Calculated properties

Task: estimate the HSE06 result for LaTa7O19 [P-6c2].
Answer: magnetic moment per atom 0.00 μB per atom

Q: What does r2SCAN+U give for infinite-layer BaCuO$_{2}$?
A: The volume per atom is 15.1 Å3/atom.